Calculated properties

Formula	Method	Remark	Thermochemical threshold energy at 0 K [eV]
CFClI + Cl⁺ + 2e⁻ channel in the electron ionization of gas-phase CFCl₂I	ωB97M-V//ωB97X-D3(BJ)	-	16.18
polar dissociation of an isolated AlClI molecule to AlI⁺ and Cl⁻ by electron impact	ωB97M-V//ωB97X-D3(BJ)	not checked against measurements	8.13
formation of the NH₂⁺ fragment ion via e⁻ + W(NH₂) → W + NH₂⁺ + 2e⁻ in the gas phase	CCSD(T)//ωB97X-D3(BJ)	not checked against measurements; includes a large, rough spin-orbit shift; a ground state's spin is unsure	14.93
the gas-phase dissociative electron attachment e⁻ + Mn(allyl)2 → Mn(allyl) + allyl⁻	ωB97M-V//ωB97X-D3(BJ)	not checked against measurements; a ground state's spin is unsure	1.75